a 5-atom Mo cluster on bare α-MoO3(010) (lowest form found, unreacted with the surface) was studied in rev-vdW-DF2 (remark: the same calculation in r2SCAN+rVV10 missed its lab check; an atom lies within the surface; includes a change of depth between the clusters; a larger cell may hold a lower, longer shape), where its E_3 + E_2 − EN (adsorbed clusters, N the total number of atoms) equals -0.65 eV.
a 5-atom manganese nucleus on the clean GaAs(110) surface (lowest form found, unreacted with the surface) was studied in r2SCAN+rVV10 (remark: this method missed its lab check; includes a change of depth between the clusters; a larger cell may hold a lower, longer shape; rests on an intact structure that is metastable against reacting with the surface; the flat form isn't level), where its E_3 + E_2 − EN (adsorbed clusters, N the total number of atoms) equals 0.39 eV.